LiMg₃Na₂Sb₃ [P6̄] | PBEsol | net spin moment 0.00 μB per atom
O₆Sr₂TaTi [I4/m] | r²SCAN | net spin moment 0.00 μB per atom
CdHgMg [Amm2] | r²SCAN | net spin moment 0.00 μB per atom
chalcopyrite As₂GeMg | r²SCAN | net spin moment 0.00 μB per atom
KTe₂Tl [P6₃/mmc] | r2SCAN+rVV10 | net spin moment 0.00 μB per atom
NdRh2BeB [F222] | r²SCAN (remark: 4f moments left out) | net spin moment 0.00 μB per atom
GaSnSr [P6₃mc] | PBE | net spin moment 0.00 μB per atom
Ga₂Zn [P4/mmm] | PBE | net spin moment 0.00 μB per atom
Br₇Rh₃S [P3m1] | r2SCAN+rVV10 | net spin moment 0.00 μB per atom
O₃PbRb₂Sn [R3m] | r²SCAN | net spin moment 0.00 μB per atom
CuPTi [Pnma] | r²SCAN | net spin moment 0.00 μB per atom
BeO₄PbSi [Cc] | r²SCAN | net spin moment 0.00 μB per atom